When gaseous Sb(NHMe)3 (name: tris(methylamido)antimony) is calculated with r²SCAN-D4//ωB97X-D3(BJ) (remark: not checked against measurements; the ion is at best metastable), the adiabatic electron affinity is -0.18 eV and the anion vertical detachment energy is 0.75 eV.
When gaseous Mn(CO)2(NH3) (name: amminedicarbonylmanganese) is calculated with ωB97M-V//ωB97X-D3(BJ) (remark: not checked against measurements; spin-contaminated; a ground state's spin is unsure), the adiabatic electron affinity is 0.27 eV.